Cl diffusion along the coincidence interface of Rh(111) with N-terminated WC-type TaN(0001) (16:13 surface unit cells, twist angle 13.9°, in-plane strain in TaN of 1.5% and 1.5%) was studied in DFT (PBEsol) (remark: the same calculation in r2SCAN missed its lab check; an idealized interface), where its migration barrier of the pair of substitutional Cl and a vacancy on Rh sites (along [-101]) equals 2.39 eV and its migration barrier of the pair of substitutional Cl and a vacancy on Rh sites (along [1-21]) equals 2.39 eV.